Crystal  Symmetry  Case  Method  Remark  E_em for hole capture at q = -1 (vertical, if radiative) [eV]
monoclinic HfO2  #14  interstitial hydrogen adjacent to interstitial fluorine (H_{i}–F_{i}), total spin moment of 0 μB in the 0 charge state and 1 μB in the -1 charge state  DD-r2SCAN  one charge is never the lowest (negative U); the host also self-traps holes; such values missed their lab check  5.02